Calculated properties

Compound	Space group	Theory	Result
tetragonal In$_{2}$SnZn$_{2}$	P4/mbm, tetragonal	r2SCAN meta-GGA	interband part of Im ε(ω) at a photon energy of 3 eV 5.8; interband part of Im ε(ω) at a photon energy of 5 eV 1.3
SrPtF6	R-3m	r2SCAN meta-GGA	bandgap pressure coefficient α$_{P}$ 7.5 meV/GPa; calculated volumetric deformation potential of the energy gap -0.48 eV; calculated dE_g^dir/d ln V -0.94 eV; bulk modulus −V(∂P/∂V) 64.6 GPa